Simulation summary

formula & space group & system & method & remark & result \\
\hline
amorphous InGaZnO4 (cooled at 270 K/ps) & - & Ga atom (bonded to 4 O; 3.65 Å from the defect) at an O vacancy holding one H (charge +1; as H on metal; the missing O was bonded to 2 In and 2 Zn; nearest metals In at 1.9 Å, In at 2.4 Å, Zn at 2.8 Å, Zn at 2.8 Å and Zn at 3.0 Å) & HSE06 on r2SCAN geometries & such values missed their lab check; a learned potential made the glass & quadrupole coupling C_Q of ⁷¹Ga 15.4 MHz \\
sinoite (disilicon dinitride oxide) & - & gadolinium at the silicon position, in the growth that favours it most, with chemical potentials relative to the elements of -3.93 eV for Gd and -1.6 eV for Si & r2SCAN with HSE06 band edges & not converged with the cell's size; an unsure finite-size correction; the guest's 4f shell is frozen; not checked against measurements & formation energy with Fermi level at valence band top (charge +3) 4.23 eV \\
gas-phase dissociation RhCp(CO)(PH3)⁺ → Rh(CO)(PH3) + Cp⁺ & - & - & ωB97M-V//ωB97X-D3(BJ) & not checked against measurements & dissociation energy at 0 K 5.07 eV \\
the reaction CCN* → C2* + N* on Si-terminated PtSi(011) (axes b < a < c) & - & - & rev-vdW-DF2 & the surface itself rearranges & C-N distance in the transition state (breaking bond) 2.16 Å; magnitude of the transition state's imaginary frequency (rigid slab) 296 cm-1; net Bader charge on the adsorbate in the transition state -2.56 e; zero-point correction to the forward barrier -0.10 eV \\
gas-phase dissociative ionization e⁻ + MoO2(NMe2) → MoO2 + NMe2⁺ + 2 e⁻ & - & - & B2GP-PLYP-D3(BJ)//ωB97X-D3(BJ) & not checked against measurements; a ground state's spin is unsure; the ion is taken intact, though it has a lower isomer & thermochemical threshold energy at 0 K 12.82 eV \\
niobium trialuminide (NbAl$_{3}$) & I4/mmm & (103)-oriented surface, outer planes as cut: Al/Al/Nb/Al at depths of 0.0/0.6/1.2/1.7 Å, axes: 3.8 × 3.8 × 8.6 Å & rev-vdW-DF2 & not checked against measurements & surface energy (at mid-range chemical potentials) 2.13 J/m²; surface energy (Al-poor limit) 2.21 J/m²; surface energy (Al-rich limit) 2.06 J/m² \\
alpha-quartz silica & - & defect pair of phosphorus at the silicon position and germanium at the silicon position, charge 0, spin 1/2, about C1 symmetry, nucleus: Si with 4 O at 1.60 to 1.62 Å, 3.15 Å from the atom with the most spin & HSE & this charge is never the stable one; the isotropic part lacks core polarization & isotropic ²⁹Si hyperfine coupling a -15.7 MHz; axial ²⁹Si hyperfine coupling b (A∥ = a + 2b) -1.21 MHz \\
HF pathway for Si–O cleavage of the SiO_xN_y model cluster SiF$_{3}$-OSi(NH$_{2}$)$_{3}$ in water & - & 3 further explicit waters, etchant at 1 mol/L, associative path & ωB97M-V/C-PCM//B3LYP-D4 & this method missed its lab check; no saddle was found, so a constrained structure stands in for it; in ωB97M-V/SMD it lies below a neighboring minimum, so is no barrier from that side & Gibbs energy of the first transition state relative to the separated reactants (Si-O forms, 25 °C) 19.0 kJ/mol \\
otherwise unpassivated GaN(11-20) surface & - & reaction H* + H* → H2(g) (recombinative desorption) at two bonded surface atoms (Ga-H and N-H), 1.14 nm² cell & transition-state theory on rev-vdW-DF2//r2SCAN+rVV10 & r2SCAN+rVV10 missed its lab check on barriers & log10 of the rate constant of crossing the barrier in s⁻¹ (700 °C) 3.2; log10 of the rate constant of crossing the barrier in s⁻¹ (900 °C) 4.9; log10 of the rate constant of crossing the barrier in s⁻¹ (1100 °C) 6.1 \\
gaseous SbMe2(NCO) & - & name: (isocyanato)dimethylantimony & binary-encounter-Bethe (BEB) theory on Hartree-Fock orbitals with an ωB97M-V threshold & not checked against measurements & total electron-impact ionization cross section at 10 eV 0.218 Å²; total electron-impact ionization cross section at 12 eV 0.733 Å²; total electron-impact ionization cross section at 15 eV 1.92 Å²; total electron-impact ionization cross section at 20 eV 4.76 Å²; total electron-impact ionization cross section at 30 eV 9.22 Å²; total electron-impact ionization cross section at 50 eV 13.0 Å² \\
a shorted capacitor of monoclinic (P21/c) ZrO2 (001) between Mo(110) electrodes & - & 8 cation planes thick, clamped to the polar phase's lattice, twofold axis a along the polar phase's long axis, bcc Mo strained to fit the film, abrupt single-domain model, planes counted from an interface, mean of both sides & r2SCAN+rVV10 & not checked against measurements & mean cation Bader charge in cation plane 1 2.41 e; mean cation Bader charge in cation plane 2 2.67 e; mean cation Bader charge in cation plane 3 2.67 e; mean cation Bader charge in cation plane 4 2.67 e \\
amorphous mixed oxide of indium, gallium and zinc in the atomic proportions 2:1:2 & - & Zn atom (bonded to 4 O; 3.64 Å from the defect) at interstitial H (charge -1; as H on metal; nearest metals Zn at 1.6 Å, In at 2.0 Å, Zn at 2.8 Å, Zn at 3.5 Å and Zn at 3.6 Å) & HSE06 on r2SCAN geometries & such values missed their lab check; a learned potential made the glass; usually not the lowest form at this charge & quadrupole coupling C_Q of ⁶⁷Zn 32.8 MHz \\